Calculated properties

Crystal & Case & Functional & Remark & e²Qq/h (⁵⁵Mn) [MHz] \\
\hline
wurtzite GaN & defect pair of interstitial F and a Mn atom occupying a Ga lattice site, charge -1, spin 2, about Cs symmetry, nucleus: Mn with 1 F at 1.82 Å and 4 N at 1.95 to 2.08 Å, part of the defect and with the most spin & DD-PBE0 on HSE06 geometries & not checked against measurements & 22.3 \\